Computed values

Crystal & Symmetry & Case & Theory & Strain energy per atom [meV/atom] & Stress along the uniaxial loading direction (positive for tension) [GPa] \\
\hline
monoclinic MoNbW2 & Pm, No. 6 & uniaxial strain ε = +0.75% along [100] & PET-MAD-S 1.6 (machine-learned potential) & 0.666 & 1.715 \\